First-principles data

According to DFT-LDA, Mg4Se3S (Pm-3m) has an energy of mixing from MgS and MgSe in the Fm-3m structure of 15.88 meV/atom. At the DFT (r2SCAN) level, a gallium substitutional on aluminum (GaAl) in Al1 C1 Nb2 (R-3m) (x_Ga = 25%) shows a lattice constant a of 3.122 Å, a lattice constant c of 20.96 Å, a mean distance from the doped site to its 12 nearest neighbours of 3.012 Å and a change in volume per atom of -0.336 %. According to WC, a neutral lithium monovacancy (VLi) (site 2 of 2) in lithium orthothioborate (Li₃BS₃) (Pnma) (simulation box of 28 atoms) has a net spin moment of the cell of 0.930 μB and a largest spin moment on one atom of 0.149 μB. At the DFT (PBE) level, the (110) surface plane of Au1 Pt1 (P4/mmm) (6.0 Å thick film) (remark: doubtful: the k-mesh, or the interpolation on it, may be too coarse) shows a density of states within about 0.2 eV of the Fermi level of 0.936 states/eV per atom. At the PET-OMat-S+D3(BJ) (machine-learned potential) level, a two-dimensional structure of Bi1 Sb3 Se2 Te4 (Cm) (2 ML) shows a cleavage energy of 0.40 J/m². At the DFT (PBE) level, Pb substituting for Al in CuAlAsBr (I212121) (under -1.6% of biaxial strain in the (001) plane (on the ordered crystal's own axes), 12.5% Pb) shows a calculated gap between filled and empty levels of 0.000 eV. According to MACE-MPA-0 (machine-learned potential), a neutral oxygen monovacancy (VO) (2-fold site) in tuite (Ca₃P₂O₈) (52-site supercell, all Δμ = 0 relative to the elemental phases) has a defect formation energy of 4.58 eV. According to DFT (PBE), a boron substitutional on carbon (BC) (site 4 of 5) in ordered Sn₀.₂Si₀.₈C (P3m1) (1 in every 15 substituted) (remark: doubtful) has a net spin moment of the cell of 0.104 μB and a largest spin moment on one atom of 0.014 μB. At the DFT-LDA level, the (11-20) surface of CdZn2Se3 (P3m1) (4.0 Å film) shows a surface energy of 0.40 J/m². According to DFT (r2SCAN), a two-dimensional structure of Bi1 Sb3 Te6 (Cm) (3 ML) (remark: doubtful) has an ionization potential of 4.66 eV. At the DFT (PBE) level, a cadmium substitutional on gallium (CdGa) (4-fold site) in Al2 As1 Ga2 N3 (P3m1) (1 in every 8 substituted) shows a lattice constant a of 3.361 Å, a lattice constant c of 11.42 Å, a mean distance from the doped site to its 4 nearest neighbours of 2.230 Å and a change in volume per atom of 1.218 %. At the DFT-LDA level, the (001) surface plane of rocksalt cadmium(II) selenide (8.6 Å thick film) (remark: doubtful: it includes the strain energy of another functional's geometry) shows a surface energy of 0.45 J/m². At the DFT (PBE) level, a neutral hydrogen interstitial (Hᵢ) in ordered MgSn₀.₂₅Si₀.₇₅N₂ (P-4) (simulation box of 32 atoms) shows a net spin moment of the cell of 0.926 μB and a largest spin moment on one atom of 0.562 μB. According to AM05, the (11-20) surface plane of C1 La1 Li3 Se1 (P3m1) (8.1 Å thick film) has an electron affinity of 1.56 eV. At the DFT (PBE) level, the (11-20) surface of MoOs (P-6m2) (5.5 Å film) (remark: doubtful: it includes the strain energy of another functional's geometry) shows a surface energy of 3.11 J/m². At the DFT (PBE) level, A15 Mo₃Pt shows a density of states within about 0.4 eV of the Fermi level of 0.926 states/eV per atom. At the PW91 level, As1 In3 P2 (I-4m2) shows a calculated widest gap near the Fermi level of 0.247 eV and a calculated gap between filled and empty levels of 0.247 eV. At the DFT (PBEsol) level, ordered In₀.₄Ga₀.₆As (C2) (remark: doubtful: the gap is so narrow that the bands may be crossed or inverted) shows a calculated band gap of 0.04 eV. Experimentally, In0.4Ga0.6As (alloy, F-43m) has a band gap of 0.9 eV (polycrystal, direct, n-type, extrapolated to 0 K, optical absorption). According to PET-MAD-S 1.6 (machine-learned potential), Ir4Pt (I4/m) has a volume of 14.4 Å³ per atom. At the DFT (PBE) level, a zinc substitutional on copper (ZnCu) in delafossite YCuO₂ (R-3m) (1 in every 7 substituted) shows a net spin moment of the cell of 0.925 μB and a largest spin moment on one atom of 0.159 μB. According to DFT (r2SCAN), an indium substitutional on zinc (InZn) (site 2 of 2) in 4H-zinc(II) sulfide (x_In = 25%) has a lattice constant a of 3.846 Å, a lattice constant c of 13.53 Å, a mean distance from the doped site to its 4 nearest neighbours of 2.673 Å and a change in volume per atom of 10.64 %. According to rev-vdW-DF2, an antimony substitutional on tellurium (SbTe) in ordered Hf₀.₅Zr₀.₅Se₁.₅Te₀.₅ (P3m1) (1 in every 4 substituted) has a substitution energy of 1.31 eV. According to vdW-DF-cx, Pb substituting for Al (site 2 of 3) in Al3GaO6 (R3) (1 in 12) (remark: doubtful: it includes the strain energy of another functional's geometry) has a substitution energy of 8.31 eV. At the rev-vdW-DF2 level, a neutral Ta vacancy (10-fold site) in Ta3GeSi5 (C2) (27-atom cell) shows a density of states within about 0.4 eV of the Fermi level of 0.304 states/eV per atom.